First-principles data

crystal & symmetry & method & cell volume per atom [A^3/atom] \\
\hline
NbMgGe & P4/nmm & r²SCAN & 18.7 \\